| formula | space group | method | remark | ω_max(Γ) [cm^-1] |
|---|---|---|---|---|
| MoS4Se2Ti2 | P-6m2 | rVV10 | without LO-TO splitting | 377 |